Relaxed structures from a DFT study of the ligand transfer F* + BCl3 → Cl* + BFCl2, which hands Cl to a top Al atom (originally bonded to 5 F) on amorphous AlF3

They can include metastable forms and reference structures, such as a clean host or a free molecule. Learned potentials proposed many of the starting structures, and made any amorphous part.

A slab (Al26BCl3F78), relaxed in r2SCAN+rVV10 with the first 46 atoms held:
108
Lattice="11.8 0 0 0 11.8 0 0 0 27.5" pbc="T T F"
F 4.232 4.825 6
F 7.532 1.779 6.13
F 10.342 5.325 6.443
F 2.016 9.974 6.829
F 7.903 9.888 6.899
Al 4.697 4.267 7.444
F 6.122 3.341 7.53
Al 11.364 5.458 7.707
F 3.71 11.646 7.723
Al 7.35 1.844 7.753
F 1.009 4.67 7.779
F 11.747 7.155 7.963
F 8.115 0.281 8.149
F 3.412 3.431 8.271
Al 2.283 10.611 8.316
F 5.844 1.202 8.478
F 8.47 3.032 8.482
Al 7.776 10.323 8.475
F 5.192 5.487 8.572
F 8.336 5.902 8.649
F 10.634 9.55 8.709
F 6.002 10.549 8.81
F 1.229 0.101 8.916
F 10.462 4.67 9.047
F 7.917 8.578 9.028
F 1.334 9.37 9.172
Al 4.735 11.797 9.189
F 10.519 0.716 9.45
Al 11.653 8.364 9.37
F 3.644 1.397 9.634
Al 8.75 4.389 9.651
F 3.485 10.546 9.693
F 10.215 7.314 9.765
F 1.349 2.265 10.023
F 6.98 4.283 10.031
F 1.316 7.132 9.981
Al 8.42 7.184 9.966
Al 3.026 3.008 10.056
Al 0.193 0.911 10.196
F 8.186 10.702 10.195
F 4.612 3.821 10.345
F 2.213 4.594 10.252
F 6.625 6.798 10.317
F 7.722 1.379 10.414
Al 5.566 5.362 10.387
F 4.015 6.357 10.532
F 5.329 0.183 10.874
F 8.838 5.692 10.894
F 9.283 3.353 11.013
Al 2.308 6.212 11.136
F 11.458 8.993 11.116
F 0.515 11.394 11.335
Al 8.424 0.21 11.388
F 8.623 8.215 11.443
F 11.191 1.869 11.512
F 3.238 2.458 11.777
F 0.733 5.872 11.888
F 9.885 11.088 11.885
F 5.322 9.762 12.043
F 5.823 5.049 12.153
F 2.472 7.59 12.279
Al 11.388 10.181 12.438
F 3.059 5.153 12.495
F 7.111 11.571 12.494
F 3.44 11.669 12.536
F 8.934 1.439 12.614
Al 10.042 2.815 12.577
F 11.105 4.2 12.559
F 5.277 7.355 12.633
Al 5.29 11.476 12.592
F 10.209 6.663 12.775
F 7.617 6.554 12.898
F 1.346 1.723 13.023
F 1.11 9.509 13.079
Al 8.866 7.844 13.181
Al 3.153 1.518 13.3
F 4.982 1.285 13.414
Al 11.629 5.702 13.383
F 10.153 9.127 13.371
F 7.421 8.929 13.535
Al 6.061 6.063 13.638
Al 5.522 8.854 13.608
F 8.968 3.857 13.704
F 11.585 11.416 13.801
F 3.762 8.9 13.943
F 10.927 2.128 14.007
F 0.513 7.209 13.993
Al 2.061 8.223 13.989
F 3.233 3.116 14.192
F 1.208 4.726 14.162
Al 2.972 4.901 14.232
F 5.521 10.588 14.189
F 4.722 5.162 14.398
Al 0.523 1.064 14.478
F 2.806 6.625 14.632
F 2.391 0.705 14.717
F 7.117 5.137 14.738
F 10.674 5.286 14.819
F 8.904 6.996 14.826
F 5.885 7.513 14.813
Al 8.894 5.146 15.004
F 1.758 8.869 15.5
F 0.297 1.243 16.093
F 8.877 4.639 16.564
Cl 2.857 4.499 16.712
B 2.33 6.13 17.331
Cl 0.648 6.428 17.424
Cl 3.554 7.209 17.852

A slab (Al26BCl3F78), relaxed in r2SCAN+rVV10 with the first 46 atoms held:
108
Lattice="11.8 0 0 0 11.8 0 0 0 27.5" pbc="T T F"
F 4.232 4.825 6
F 7.532 1.779 6.13
F 10.342 5.325 6.443
F 2.016 9.974 6.829
F 7.903 9.888 6.899
Al 4.697 4.267 7.444
F 6.122 3.341 7.53
Al 11.364 5.458 7.707
F 3.71 11.646 7.723
Al 7.35 1.844 7.753
F 1.009 4.67 7.779
F 11.747 7.155 7.963
F 8.115 0.281 8.149
F 3.412 3.431 8.271
Al 2.283 10.611 8.316
F 5.844 1.202 8.478
F 8.47 3.032 8.482
Al 7.776 10.323 8.475
F 5.192 5.487 8.572
F 8.336 5.902 8.649
F 10.634 9.55 8.709
F 6.002 10.549 8.81
F 1.229 0.101 8.916
F 10.462 4.67 9.047
F 7.917 8.578 9.028
F 1.334 9.37 9.172
Al 4.735 11.797 9.189
F 10.519 0.716 9.45
Al 11.653 8.364 9.37
F 3.644 1.397 9.634
Al 8.75 4.389 9.651
F 3.485 10.546 9.693
F 10.215 7.314 9.765
F 1.349 2.265 10.023
F 6.98 4.283 10.031
F 1.316 7.132 9.981
Al 8.42 7.184 9.966
Al 3.026 3.008 10.056
Al 0.193 0.911 10.196
F 8.186 10.702 10.195
F 4.612 3.821 10.345
F 2.213 4.594 10.252
F 6.625 6.798 10.317
F 7.722 1.379 10.414
Al 5.566 5.362 10.387
F 4.015 6.357 10.532
F 5.329 0.181 10.875
F 8.838 5.691 10.894
F 9.285 3.353 11.011
Al 2.308 6.215 11.138
F 11.454 8.993 11.115
F 0.513 11.394 11.337
Al 8.427 0.209 11.387
F 8.623 8.212 11.445
F 11.192 1.871 11.51
F 3.24 2.456 11.774
F 0.733 5.872 11.892
F 9.886 11.087 11.89
F 5.325 9.759 12.045
F 5.821 5.047 12.154
F 2.472 7.587 12.286
Al 11.39 10.176 12.441
F 3.063 5.153 12.49
F 7.114 11.571 12.494
F 3.444 11.667 12.54
F 8.936 1.439 12.613
Al 10.043 2.816 12.574
F 11.109 4.198 12.564
F 5.276 7.351 12.635
Al 5.294 11.472 12.592
F 10.207 6.658 12.779
F 7.615 6.551 12.897
F 1.351 1.702 13.014
F 1.109 9.503 13.073
Al 8.865 7.84 13.184
Al 3.16 1.517 13.293
F 4.987 1.287 13.411
Al 11.63 5.703 13.389
F 10.151 9.123 13.373
F 7.421 8.926 13.539
Al 6.059 6.06 13.64
Al 5.522 8.85 13.612
F 8.968 3.853 13.698
F 11.591 11.412 13.812
F 3.764 8.897 13.948
F 10.93 2.123 14.004
F 0.511 7.208 14.001
Al 2.062 8.218 14.005
F 3.218 3.123 14.174
F 1.21 4.725 14.163
Al 2.974 4.912 14.225
F 5.524 10.589 14.19
F 4.721 5.157 14.406
Al 0.527 1.066 14.472
F 2.806 6.623 14.638
F 2.411 0.722 14.726
F 7.115 5.127 14.733
F 10.675 5.28 14.826
F 8.899 6.985 14.828
F 5.889 7.506 14.813
Al 8.895 5.138 15.002
F 1.746 8.902 15.493
F 0.336 1.293 16.088
F 8.861 4.586 16.546
Cl 5.151 2.743 16.659
Cl 2.714 4.549 16.742
B 3.569 3.052 17.263
Cl 2.763 2.042 18.384

A slab (Al26BCl3F78), relaxed in r2SCAN+rVV10 with the first 46 atoms held:
108
Lattice="11.8 0 0 0 11.8 0 0 0 27.5" pbc="T T F"
F 4.232 4.825 6
F 7.532 1.779 6.13
F 10.342 5.325 6.443
F 2.016 9.974 6.829
F 7.903 9.888 6.899
Al 4.697 4.267 7.444
F 6.122 3.341 7.53
Al 11.364 5.458 7.707
F 3.71 11.646 7.723
Al 7.35 1.844 7.753
F 1.009 4.67 7.779
F 11.747 7.155 7.963
F 8.115 0.281 8.149
F 3.412 3.431 8.271
Al 2.283 10.611 8.316
F 5.844 1.202 8.478
F 8.47 3.032 8.482
Al 7.776 10.323 8.475
F 5.192 5.487 8.572
F 8.336 5.902 8.649
F 10.634 9.55 8.709
F 6.002 10.549 8.81
F 1.229 0.101 8.916
F 10.462 4.67 9.047
F 7.917 8.578 9.028
F 1.334 9.37 9.172
Al 4.735 11.797 9.189
F 10.519 0.716 9.45
Al 11.653 8.364 9.37
F 3.644 1.397 9.634
Al 8.75 4.389 9.651
F 3.485 10.546 9.693
F 10.215 7.314 9.765
F 1.349 2.265 10.023
F 6.98 4.283 10.031
F 1.316 7.132 9.981
Al 8.42 7.184 9.966
Al 3.026 3.008 10.056
Al 0.193 0.911 10.196
F 8.186 10.702 10.195
F 4.612 3.821 10.345
F 2.213 4.594 10.252
F 6.625 6.798 10.317
F 7.722 1.379 10.414
Al 5.566 5.362 10.387
F 4.015 6.357 10.532
F 5.329 0.183 10.874
F 8.838 5.692 10.894
F 9.283 3.353 11.013
Al 2.309 6.212 11.136
F 11.458 8.993 11.116
F 0.516 11.393 11.335
Al 8.424 0.209 11.387
F 8.623 8.215 11.443
F 11.191 1.869 11.511
F 3.237 2.458 11.778
F 0.733 5.872 11.888
F 9.886 11.087 11.883
F 5.32 9.762 12.043
F 5.823 5.05 12.152
F 2.472 7.59 12.279
Al 11.389 10.181 12.437
F 3.059 5.152 12.494
F 7.111 11.571 12.494
F 3.44 11.669 12.536
F 8.935 1.438 12.614
Al 10.042 2.815 12.576
F 11.105 4.2 12.559
F 5.276 7.355 12.633
Al 5.29 11.476 12.592
F 10.208 6.663 12.774
F 7.617 6.554 12.897
F 1.346 1.723 13.023
F 1.109 9.509 13.08
Al 8.866 7.845 13.181
Al 3.153 1.519 13.3
F 4.982 1.286 13.413
Al 11.629 5.702 13.382
F 10.151 9.127 13.371
F 7.42 8.929 13.535
Al 6.06 6.063 13.638
Al 5.522 8.854 13.608
F 8.967 3.856 13.704
F 11.584 11.416 13.799
F 3.761 8.9 13.944
F 10.927 2.129 14.007
F 0.514 7.209 13.992
Al 2.061 8.222 13.989
F 3.232 3.117 14.193
F 1.208 4.726 14.162
Al 2.972 4.901 14.231
F 5.52 10.589 14.189
F 4.722 5.161 14.397
Al 0.522 1.064 14.477
F 2.807 6.625 14.631
F 2.392 0.706 14.717
F 7.117 5.136 14.736
F 10.673 5.285 14.818
F 8.904 6.996 14.825
F 5.884 7.512 14.813
Al 8.893 5.146 15.003
F 1.756 8.865 15.501
F 0.296 1.242 16.092
F 8.878 4.642 16.563
Cl 2.861 4.506 16.715
B 2.298 6.124 17.332
Cl 0.61 6.393 17.397
Cl 3.493 7.22 17.883

A slab (Al26BCl3F78), relaxed in r2SCAN+rVV10 with the first 46 atoms held:
108
Lattice="11.8 0 0 0 11.8 0 0 0 25" pbc="T T F"
F 4.232 4.825 6
F 7.532 1.779 6.13
F 10.342 5.325 6.443
F 2.016 9.974 6.829
F 7.903 9.888 6.899
Al 4.697 4.267 7.444
F 6.122 3.341 7.53
Al 11.364 5.458 7.707
F 3.71 11.646 7.723
Al 7.35 1.844 7.753
F 1.009 4.67 7.779
F 11.747 7.155 7.963
F 8.115 0.281 8.149
F 3.412 3.431 8.271
Al 2.283 10.611 8.316
F 5.844 1.202 8.478
F 8.47 3.032 8.482
Al 7.776 10.323 8.475
F 5.192 5.487 8.572
F 8.336 5.902 8.649
F 10.634 9.55 8.709
F 6.002 10.549 8.81
F 1.229 0.101 8.916
F 10.462 4.67 9.047
F 7.917 8.578 9.028
F 1.334 9.37 9.172
Al 4.735 11.797 9.189
F 10.519 0.716 9.45
Al 11.653 8.364 9.37
F 3.644 1.397 9.634
Al 8.75 4.389 9.651
F 3.485 10.546 9.693
F 10.215 7.314 9.765
F 1.349 2.265 10.023
F 6.98 4.283 10.031
F 1.316 7.132 9.981
Al 8.42 7.184 9.966
Al 3.026 3.008 10.056
Al 0.193 0.911 10.197
F 8.186 10.702 10.195
F 4.612 3.821 10.345
F 2.213 4.594 10.252
F 6.625 6.798 10.317
F 7.722 1.379 10.414
Al 5.566 5.362 10.387
F 4.015 6.357 10.532
F 5.329 0.183 10.874
F 8.838 5.692 10.894
F 9.283 3.353 11.013
Al 2.308 6.212 11.136
F 11.458 8.993 11.116
F 0.515 11.394 11.335
Al 8.424 0.21 11.388
F 8.623 8.215 11.443
F 11.191 1.869 11.512
F 3.238 2.458 11.777
F 0.733 5.872 11.888
F 9.885 11.088 11.885
F 5.322 9.762 12.043
F 5.823 5.049 12.153
F 2.472 7.59 12.279
Al 11.388 10.181 12.438
F 3.059 5.153 12.495
F 7.111 11.571 12.494
F 3.44 11.669 12.536
F 8.934 1.439 12.614
Al 10.042 2.815 12.577
F 11.105 4.2 12.559
F 5.277 7.355 12.633
Al 5.29 11.476 12.592
F 10.209 6.663 12.775
F 7.617 6.554 12.898
F 1.346 1.723 13.023
F 1.11 9.509 13.079
Al 8.866 7.844 13.181
Al 3.153 1.518 13.299
F 4.982 1.285 13.414
Al 11.629 5.702 13.383
F 10.153 9.127 13.371
F 7.421 8.929 13.535
Al 6.061 6.063 13.638
Al 5.522 8.854 13.608
F 8.968 3.857 13.704
F 11.585 11.416 13.801
F 3.762 8.9 13.943
F 10.927 2.128 14.007
F 0.513 7.209 13.993
Al 2.061 8.223 13.989
F 3.233 3.116 14.192
F 1.208 4.726 14.162
Al 2.972 4.901 14.232
F 5.521 10.588 14.189
F 4.722 5.162 14.398
Al 0.523 1.065 14.478
F 2.806 6.625 14.632
F 2.391 0.705 14.717
F 7.117 5.137 14.738
F 10.674 5.286 14.819
F 8.904 6.996 14.826
F 5.885 7.513 14.813
Al 8.894 5.146 15.004
F 1.758 8.868 15.5
F 0.297 1.244 16.093
F 8.877 4.639 16.564
Cl 2.857 4.499 16.712
B 2.33 6.13 17.331
Cl 0.649 6.428 17.423
Cl 3.554 7.209 17.852

A slab (Al26BCl3F78), relaxed in r2SCAN+rVV10 with the first 46 atoms held:
108
Lattice="11.8 0 0 0 11.8 0 0 0 25" pbc="T T F"
F 4.232 4.825 6
F 7.532 1.779 6.13
F 10.342 5.325 6.443
F 2.016 9.974 6.829
F 7.903 9.888 6.899
Al 4.697 4.267 7.444
F 6.122 3.341 7.53
Al 11.364 5.458 7.707
F 3.71 11.646 7.723
Al 7.35 1.844 7.753
F 1.009 4.67 7.779
F 11.747 7.155 7.963
F 8.115 0.281 8.149
F 3.412 3.431 8.271
Al 2.283 10.611 8.316
F 5.844 1.202 8.478
F 8.47 3.032 8.482
Al 7.776 10.323 8.475
F 5.192 5.487 8.572
F 8.336 5.902 8.649
F 10.634 9.55 8.709
F 6.002 10.549 8.81
F 1.229 0.101 8.916
F 10.462 4.67 9.047
F 7.917 8.578 9.028
F 1.334 9.37 9.172
Al 4.735 11.797 9.189
F 10.519 0.716 9.45
Al 11.653 8.364 9.37
F 3.644 1.397 9.634
Al 8.75 4.389 9.651
F 3.485 10.546 9.693
F 10.215 7.314 9.765
F 1.349 2.265 10.023
F 6.98 4.283 10.031
F 1.316 7.132 9.981
Al 8.42 7.184 9.966
Al 3.026 3.008 10.056
Al 0.193 0.911 10.197
F 8.186 10.702 10.195
F 4.612 3.821 10.345
F 2.213 4.594 10.252
F 6.625 6.798 10.317
F 7.722 1.379 10.414
Al 5.566 5.362 10.387
F 4.015 6.357 10.532
F 5.329 0.181 10.875
F 8.838 5.691 10.894
F 9.286 3.353 11.011
Al 2.308 6.215 11.138
F 11.454 8.992 11.115
F 0.513 11.394 11.337
Al 8.427 0.209 11.386
F 8.623 8.213 11.445
F 11.193 1.871 11.511
F 3.239 2.455 11.773
F 0.732 5.873 11.893
F 9.886 11.088 11.89
F 5.324 9.76 12.046
F 5.82 5.048 12.154
F 2.472 7.587 12.287
Al 11.391 10.175 12.441
F 3.062 5.153 12.491
F 7.114 11.571 12.494
F 3.444 11.667 12.542
F 8.936 1.439 12.613
Al 10.044 2.815 12.574
F 11.109 4.198 12.565
F 5.275 7.353 12.635
Al 5.295 11.473 12.593
F 10.206 6.658 12.781
F 7.614 6.552 12.896
F 1.351 1.698 13.014
F 1.109 9.502 13.073
Al 8.865 7.841 13.184
Al 3.16 1.518 13.293
F 4.988 1.288 13.41
Al 11.63 5.703 13.391
F 10.151 9.123 13.373
F 7.421 8.927 13.539
Al 6.059 6.062 13.638
Al 5.521 8.851 13.612
F 8.968 3.853 13.698
F 11.592 11.411 13.812
F 3.764 8.898 13.948
F 10.931 2.123 14.005
F 0.511 7.208 14.003
Al 2.061 8.218 14.006
F 3.22 3.124 14.171
F 1.21 4.726 14.167
Al 2.974 4.913 14.227
F 5.524 10.589 14.19
F 4.72 5.161 14.405
Al 0.528 1.065 14.474
F 2.805 6.624 14.64
F 2.413 0.729 14.73
F 7.114 5.127 14.73
F 10.673 5.28 14.828
F 8.898 6.984 14.829
F 5.889 7.507 14.813
Al 8.893 5.137 15.002
F 1.745 8.903 15.493
F 0.331 1.282 16.091
F 8.851 4.578 16.544
Cl 5.189 2.763 16.649
Cl 2.727 4.537 16.74
B 3.599 3.043 17.246
Cl 2.797 2.009 18.349

A slab (Al26BCl3F78), relaxed in r2SCAN+rVV10 with the first 46 atoms held:
108
Lattice="11.8 0 0 0 11.8 0 0 0 25" pbc="T T F"
F 4.232 4.825 6
F 7.532 1.779 6.13
F 10.342 5.325 6.443
F 2.016 9.974 6.829
F 7.903 9.888 6.899
Al 4.697 4.267 7.444
F 6.122 3.341 7.53
Al 11.364 5.458 7.707
F 3.71 11.646 7.723
Al 7.35 1.844 7.753
F 1.009 4.67 7.779
F 11.747 7.155 7.963
F 8.115 0.281 8.149
F 3.412 3.431 8.271
Al 2.283 10.611 8.316
F 5.844 1.202 8.478
F 8.47 3.032 8.482
Al 7.776 10.323 8.475
F 5.192 5.487 8.572
F 8.336 5.902 8.649
F 10.634 9.55 8.709
F 6.002 10.549 8.81
F 1.229 0.101 8.916
F 10.462 4.67 9.047
F 7.917 8.578 9.028
F 1.334 9.37 9.172
Al 4.735 11.797 9.189
F 10.519 0.716 9.45
Al 11.653 8.364 9.37
F 3.644 1.397 9.634
Al 8.75 4.389 9.651
F 3.485 10.546 9.693
F 10.215 7.314 9.765
F 1.349 2.265 10.023
F 6.98 4.283 10.031
F 1.316 7.132 9.981
Al 8.42 7.184 9.966
Al 3.026 3.008 10.056
Al 0.193 0.911 10.197
F 8.186 10.702 10.195
F 4.612 3.821 10.345
F 2.213 4.594 10.252
F 6.625 6.798 10.317
F 7.722 1.379 10.414
Al 5.566 5.362 10.387
F 4.015 6.357 10.532
F 5.329 0.183 10.874
F 8.838 5.692 10.894
F 9.283 3.353 11.013
Al 2.309 6.212 11.136
F 11.458 8.993 11.116
F 0.516 11.393 11.335
Al 8.424 0.209 11.387
F 8.623 8.215 11.443
F 11.191 1.869 11.511
F 3.237 2.458 11.778
F 0.733 5.872 11.888
F 9.886 11.087 11.883
F 5.32 9.762 12.043
F 5.823 5.05 12.152
F 2.472 7.59 12.279
Al 11.389 10.181 12.437
F 3.059 5.152 12.494
F 7.111 11.571 12.494
F 3.44 11.669 12.536
F 8.935 1.438 12.614
Al 10.042 2.815 12.576
F 11.105 4.2 12.559
F 5.276 7.355 12.633
Al 5.29 11.476 12.592
F 10.208 6.663 12.774
F 7.616 6.554 12.897
F 1.346 1.723 13.023
F 1.109 9.509 13.08
Al 8.866 7.845 13.181
Al 3.153 1.519 13.3
F 4.982 1.286 13.413
Al 11.629 5.702 13.382
F 10.151 9.127 13.371
F 7.42 8.929 13.535
Al 6.06 6.063 13.638
Al 5.522 8.854 13.608
F 8.967 3.856 13.704
F 11.584 11.416 13.799
F 3.761 8.9 13.944
F 10.927 2.128 14.007
F 0.514 7.209 13.992
Al 2.061 8.222 13.989
F 3.232 3.117 14.193
F 1.208 4.726 14.162
Al 2.972 4.901 14.231
F 5.521 10.589 14.189
F 4.722 5.161 14.397
Al 0.522 1.064 14.478
F 2.807 6.625 14.631
F 2.392 0.706 14.717
F 7.117 5.136 14.736
F 10.673 5.285 14.818
F 8.904 6.996 14.825
F 5.884 7.512 14.813
Al 8.893 5.147 15.003
F 1.756 8.865 15.501
F 0.296 1.242 16.092
F 8.878 4.642 16.563
Cl 2.861 4.506 16.715
B 2.298 6.124 17.332
Cl 0.61 6.393 17.397
Cl 3.493 7.22 17.882

A slab (Al26ClF77), relaxed in r2SCAN+rVV10 with the first 46 atoms held:
104
Lattice="11.8 0 0 0 11.8 0 0 0 25" pbc="T T F"
F 4.232 4.825 6
F 7.532 1.779 6.13
F 10.342 5.325 6.443
F 2.016 9.974 6.829
F 7.903 9.888 6.899
Al 4.697 4.267 7.444
F 6.122 3.341 7.53
Al 11.364 5.458 7.707
F 3.71 11.646 7.723
Al 7.35 1.844 7.753
F 1.009 4.67 7.779
F 11.747 7.155 7.963
F 8.115 0.281 8.149
F 3.412 3.431 8.271
Al 2.283 10.611 8.316
F 5.844 1.202 8.478
F 8.47 3.032 8.482
Al 7.776 10.323 8.475
F 5.192 5.487 8.572
F 8.336 5.902 8.649
F 10.634 9.55 8.709
F 6.002 10.549 8.81
F 1.229 0.101 8.916
F 10.462 4.67 9.047
F 7.917 8.578 9.028
F 1.334 9.37 9.172
Al 4.735 11.797 9.189
F 10.519 0.716 9.45
Al 11.653 8.364 9.37
F 3.644 1.397 9.634
Al 8.75 4.389 9.651
F 3.485 10.546 9.693
F 10.215 7.314 9.765
F 1.349 2.265 10.023
F 6.98 4.283 10.031
F 1.316 7.132 9.981
Al 8.42 7.184 9.966
Al 3.026 3.008 10.056
Al 0.193 0.911 10.197
F 8.186 10.702 10.195
F 4.612 3.821 10.345
F 2.213 4.594 10.252
F 6.625 6.798 10.317
F 7.722 1.379 10.414
Al 5.566 5.362 10.387
F 4.015 6.357 10.532
F 5.322 0.178 10.879
F 8.839 5.691 10.893
F 9.293 3.355 11.012
Al 2.307 6.219 11.119
F 11.46 8.99 11.113
F 0.518 11.39 11.334
Al 8.423 0.207 11.39
F 8.628 8.208 11.446
F 11.197 1.864 11.515
F 3.237 2.469 11.796
F 0.752 5.856 11.902
F 9.886 11.083 11.89
F 5.311 9.756 12.054
F 5.818 5.045 12.156
F 2.484 7.557 12.306
F 3.094 5.129 12.428
Al 11.395 10.171 12.443
F 7.105 11.571 12.494
F 3.435 11.678 12.547
F 8.932 1.438 12.611
Al 10.046 2.809 12.58
F 11.128 4.184 12.571
F 5.276 7.345 12.641
Al 5.284 11.473 12.601
F 10.221 6.651 12.776
F 7.617 6.549 12.891
F 1.349 1.744 13.048
F 1.111 9.479 13.078
Al 8.871 7.829 13.187
Al 3.152 1.524 13.323
F 4.976 1.291 13.426
Al 11.633 5.69 13.394
F 10.157 9.114 13.371
F 7.424 8.918 13.54
Al 6.071 6.057 13.644
Al 5.525 8.846 13.621
F 8.978 3.859 13.694
F 11.602 11.407 13.798
F 10.919 2.111 14.01
F 0.526 7.185 14.01
Al 2.064 8.201 14.024
F 3.767 8.867 13.966
Al 2.991 4.911 14.122
F 1.242 4.709 14.18
F 5.515 10.583 14.194
F 3.225 3.145 14.252
F 4.719 5.142 14.409
Al 0.519 1.058 14.493
F 2.394 0.708 14.731
F 7.123 5.116 14.726
F 2.81 6.565 14.67
F 10.686 5.268 14.828
F 8.906 6.963 14.824
F 5.897 7.494 14.816
Al 8.902 5.113 15.037
F 1.749 8.876 15.509
F 0.286 1.235 16.103
Cl 8.869 4.4 16.993

A slab (Al26BCl3F78), relaxed in r2SCAN+rVV10 with the first 46 atoms held:
108
Lattice="11.8 0 0 0 11.8 0 0 0 25" pbc="T T F"
F 4.232 4.825 6
F 7.532 1.779 6.13
F 10.342 5.325 6.443
F 2.016 9.974 6.829
F 7.903 9.888 6.899
Al 4.697 4.267 7.444
F 6.122 3.341 7.53
Al 11.364 5.458 7.707
F 3.71 11.646 7.723
Al 7.35 1.844 7.753
F 1.009 4.67 7.779
F 11.747 7.155 7.963
F 8.115 0.281 8.149
F 3.412 3.431 8.271
Al 2.283 10.611 8.316
F 5.844 1.202 8.478
F 8.47 3.032 8.482
Al 7.776 10.323 8.475
F 5.192 5.487 8.572
F 8.336 5.902 8.649
F 10.634 9.55 8.709
F 6.002 10.549 8.81
F 1.229 0.101 8.916
F 10.462 4.67 9.047
F 7.917 8.578 9.028
F 1.334 9.37 9.172
Al 4.735 11.797 9.189
F 10.519 0.716 9.45
Al 11.653 8.364 9.37
F 3.644 1.397 9.634
Al 8.75 4.389 9.651
F 3.485 10.546 9.693
F 10.215 7.314 9.765
F 1.349 2.265 10.023
F 6.98 4.283 10.031
F 1.316 7.132 9.981
Al 8.42 7.184 9.966
Al 3.026 3.008 10.056
Al 0.193 0.911 10.197
F 8.186 10.702 10.195
F 4.612 3.821 10.345
F 2.213 4.594 10.252
F 6.625 6.798 10.317
F 7.722 1.379 10.414
Al 5.566 5.362 10.387
F 4.015 6.357 10.532
F 5.33 0.182 10.874
F 8.838 5.691 10.894
F 9.282 3.352 11.011
Al 2.309 6.214 11.136
F 11.458 8.995 11.118
F 0.515 11.396 11.34
Al 8.424 0.209 11.388
F 8.622 8.214 11.444
F 11.19 1.869 11.511
F 3.24 2.458 11.777
F 0.735 5.866 11.886
F 9.885 11.088 11.889
F 5.321 9.76 12.044
F 5.818 5.048 12.154
F 2.469 7.59 12.28
Al 11.39 10.18 12.444
F 3.063 5.15 12.49
F 7.111 11.569 12.494
F 3.44 11.672 12.533
F 8.931 1.439 12.613
Al 10.039 2.814 12.573
F 11.104 4.198 12.557
F 5.27 7.352 12.636
Al 5.29 11.474 12.592
F 10.207 6.662 12.773
F 7.61 6.554 12.896
F 1.347 1.737 13.025
F 1.106 9.507 13.09
Al 8.864 7.84 13.182
Al 3.155 1.52 13.299
F 4.983 1.284 13.414
Al 11.628 5.701 13.379
F 10.15 9.125 13.374
F 7.419 8.925 13.539
Al 6.056 6.062 13.638
Al 5.518 8.852 13.61
F 8.963 3.858 13.698
F 11.588 11.422 13.81
F 3.759 8.903 13.945
F 10.92 2.127 14.005
F 0.513 7.206 13.986
Al 2.061 8.215 14.001
F 3.235 3.119 14.193
F 1.208 4.718 14.162
Al 2.97 4.906 14.224
F 5.52 10.588 14.189
F 4.724 5.15 14.409
Al 0.525 1.076 14.476
F 2.816 6.622 14.622
F 2.391 0.701 14.711
F 7.117 5.131 14.733
F 10.669 5.277 14.813
F 8.9 6.98 14.826
F 5.883 7.506 14.813
Al 8.892 5.13 15.019
F 1.755 8.859 15.511
F 0.324 1.311 16.089
F 0.794 6.134 16.647
Cl 2.894 4.502 16.746
Cl 8.874 4.445 16.996
B 1.632 5.566 17.455
Cl 1.584 5.754 19.159

A slab (Al26BCl3F78), relaxed in r2SCAN+rVV10 with the first 46 atoms held:
108
Lattice="11.8 0 0 0 11.8 0 0 0 25" pbc="T T F"
F 4.232 4.825 6
F 7.532 1.779 6.13
F 10.342 5.325 6.443
F 2.016 9.974 6.829
F 7.903 9.888 6.899
Al 4.697 4.267 7.444
F 6.122 3.341 7.53
Al 11.364 5.458 7.707
F 3.71 11.646 7.723
Al 7.35 1.844 7.753
F 1.009 4.67 7.779
F 11.747 7.155 7.963
F 8.115 0.281 8.149
F 3.412 3.431 8.271
Al 2.283 10.611 8.316
F 5.844 1.202 8.478
F 8.47 3.032 8.482
Al 7.776 10.323 8.475
F 5.192 5.487 8.572
F 8.336 5.902 8.649
F 10.634 9.55 8.709
F 6.002 10.549 8.81
F 1.229 0.101 8.916
F 10.462 4.67 9.047
F 7.917 8.578 9.028
F 1.334 9.37 9.172
Al 4.735 11.797 9.189
F 10.519 0.716 9.45
Al 11.653 8.364 9.37
F 3.644 1.397 9.634
Al 8.75 4.389 9.651
F 3.485 10.546 9.693
F 10.215 7.314 9.765
F 1.349 2.265 10.023
F 6.98 4.283 10.031
F 1.316 7.132 9.981
Al 8.42 7.184 9.966
Al 3.026 3.008 10.056
Al 0.193 0.911 10.197
F 8.186 10.702 10.195
F 4.612 3.821 10.345
F 2.213 4.594 10.252
F 6.625 6.798 10.317
F 7.722 1.379 10.414
Al 5.566 5.362 10.387
F 4.015 6.357 10.532
F 5.329 0.183 10.874
F 8.838 5.691 10.894
F 9.283 3.352 11.011
Al 2.309 6.213 11.134
F 11.462 8.993 11.119
F 0.515 11.394 11.337
Al 8.424 0.209 11.388
F 8.623 8.215 11.443
F 11.191 1.868 11.512
F 3.238 2.46 11.779
F 0.734 5.869 11.884
F 9.884 11.087 11.885
F 5.321 9.762 12.043
F 5.82 5.049 12.152
F 2.47 7.592 12.276
Al 11.387 10.181 12.442
F 3.063 5.152 12.491
F 7.111 11.571 12.494
F 3.439 11.67 12.537
F 8.934 1.439 12.613
Al 10.041 2.815 12.575
F 11.106 4.198 12.557
F 5.27 7.354 12.634
Al 5.29 11.476 12.593
F 10.208 6.664 12.771
F 7.61 6.557 12.893
F 1.346 1.73 13.026
F 1.108 9.513 13.094
Al 8.865 7.84 13.182
Al 3.152 1.518 13.301
F 4.981 1.285 13.416
Al 11.628 5.702 13.378
F 10.15 9.125 13.373
F 7.419 8.926 13.538
Al 6.058 6.063 13.636
Al 5.52 8.853 13.608
F 8.966 3.859 13.699
F 11.583 11.42 13.803
F 3.758 8.906 13.941
F 10.924 2.13 14.008
F 0.516 7.208 13.982
Al 2.062 8.219 13.989
F 3.232 3.116 14.201
F 1.209 4.725 14.159
Al 2.973 4.899 14.225
F 5.519 10.588 14.189
F 4.725 5.152 14.4
Al 0.52 1.07 14.479
F 2.817 6.624 14.622
F 2.388 0.701 14.715
F 7.119 5.134 14.73
F 10.671 5.282 14.813
F 8.9 6.982 14.824
F 5.88 7.508 14.812
Al 8.895 5.131 15.023
F 1.767 8.832 15.517
F 0.303 1.261 16.094
Cl 2.864 4.588 16.736
F 0.769 6.218 16.719
Cl 8.87 4.443 16.996
B 1.954 6.078 17.225
Cl 2.647 7.142 18.371
